Calculated properties

We ran DFT-HSE06 on TaRh$_7$ (space group Fm-3m, #225) and found that its calculated VBM–CBM gap is 0.00 eV.
When BiSb$_3$STe$_5$ (space group Pm, #6) is calculated with r2SCAN+rVV10, the calculated VBM–CBM gap is 0.34 eV.
When Cd$_4$SSe$_3$ (space group I-42m, #121) is calculated with r2SCAN+D3(BJ)-ATM, the calculated VBM–CBM gap is 1.15 eV.
We ran DFT-HSE06 on Cd$_2$Be$_3$S$_3$Se$_2$ (space group R3m, #160) and found that its calculated VBM–CBM gap is 2.04 eV.
We ran optPBE-vdW on InGaO$_3$ II (-0.8% equibiaxial strain in (11-20)) and found that its calculated VBM–CBM gap is 1.37 eV. Measurements on unstrained InGaO3 (β-Ga2O3 type, C2/m) find a band gap of 3.3 eV (approximate).
We ran DFT-HSE06 on TiSnO4 (space group Cmmm) (on the lattice of HfSnO4) and found that its calculated VBM–CBM gap is 2.96 eV.
When ScRhTe (space group F-43m) is calculated with DFT-HSE06, the calculated VBM–CBM gap is 1.01 eV.
We ran HSE06+D3(BJ) on RaAl$_2$Br$_6$ (space group R3, #146) (with the lattice vectors of RaGa$_2$Br$_6$) and found that its calculated VBM–CBM gap is 4.29 eV.
When SnTi$_2$Te$_6$ (space group P-31m, #162) is calculated with r2SCAN+rVV10, the calculated VBM–CBM gap is 0.00 eV.
When rhombohedral RbK2LaBr6 (space group R3, no. 146) (in the unit cell of RbK2LaI6) is calculated with DFT-HSE06, the calculated VBM–CBM gap is 5.37 eV.
When NaGeSb (space group P6$_3$mc, #186) (+1% equibiaxial strain in (0001)) is calculated with DFT-r2SCAN, the calculated VBM–CBM gap is 0.16 eV.
When BaAgAl (space group P4/nmm) (on the lattice of BaAgSn) is calculated with HSEsol, the calculated VBM–CBM gap is 0.00 eV.
We ran r2SCAN-L on CuSnS$_3$ (space group R-3, #148) (uniaxially strained by -1.5% along [0001]) and found that its calculated VBM–CBM gap is 0.00 eV.
When Rb$_2$ZnSiTe$_4$ (space group I-42m, #121) is calculated with DFT-HSE06, the calculated VBM–CBM gap is 1.94 eV.
We ran GW (G0W0@r2SCAN) on CaF2 (space group Fm-3m) (-2.25% uniaxial strain along [111], other dimensions held) and found that its calculated VBM–CBM gap is 10.95 eV. In the lab, unstrained CaF2 (Fm-3m) shows a band gap of 12.0 eV (298 K).
We ran HSE12s on Lu$_2$ZnIn (space group P4/mmm, #123) and found that its calculated VBM–CBM gap is 0.00 eV.
When Ga3AlP2N2 (space group Pm) is calculated with PBE0-1/3, the calculated VBM–CBM gap is 2.28 eV.
When InCdVBr$_6$ (space group P312, #149) (with the lattice vectors of InMnVBr$_6$) is calculated with optB86b-vdW, the calculated VBM–CBM gap is 0.00 eV.
When MgZn4Se5 (space group I-4) is calculated with optB88-vdW, the calculated VBM–CBM gap is 1.44 eV.
We ran DFT (LDA) on Nb$_2$Ni$_3$Co (space group R-3m, #166) (at 10 GPa) and found that its calculated VBM–CBM gap is 0.00 eV.
We ran rev-vdW-DF2 on ZrTeHBr (space group R3m, #160) and found that its calculated VBM–CBM gap is 1.36 eV.
When RbLaAu$_2$Br$_6$ (space group R3, #146) is calculated with GW (G0W0@HSE06), the calculated VBM–CBM gap is 1.65 eV.
When Sr3PbO4 (space group Amm2) (+3% biaxial strain in the (100) plane) is calculated with DFT (LDA), the calculated VBM–CBM gap is 1.99 eV.
We ran WC on LaSc$_5$Al$_4$ (space group P4/mmm, #123) and found that its calculated VBM–CBM gap is 0.00 eV.